DFT results

Crystal  Space group  Case  Theory  Remark  Work function [eV]
ScZr2In3  Cmmm  (100) surface, 8.8 Å film  HSE12+SOC  -  3.93
ordered Hf0.5Ti0.5Ni  P2_1/m  (100) slab, slab thickness = 4.7 Å  r2SCAN+rVV10  -  4.03
Ti2VN3  P21/m  (010) surface, 8.8 Å film  DFT (r2SCAN)  -  3.21
V5Ru2  C2/m  (100) slab, slab thickness = 9.3 Å  hybrid DFT (HSE06)  -  3.97
BaRhIn2  -  (001) film, with a thickness of about 8 Å  SCAN+rVV10  -  3.72
PoSbBr  P3m1  sheet, 4 monolayers  TASK  doubtful  6.64
HfPtCuIn  F-43m  (110) slab, slab thickness = 9.1 Å  TM  -  4.31
MgHf2S4  C2/m  (001) slab, slab thickness = 11.0 Å  mBEEF  -  4.99
CrRh  P4/mmm  (110) slab, slab thickness = 5.5 Å  DFT-PBEsol  doubtful  4.81
Nb4SiBi2  I4/mcm  (100) slab, slab thickness = 10.5 Å  rev-vdW-DF2  -  4.51
V5Cr  Cmmm  (100) slab, slab thickness = 4.1 Å  DFT (LDA)  -  4.82
Ti3Cu2Al4  C2/m  (010) surface, 8.5 Å film  HISS  -  4.59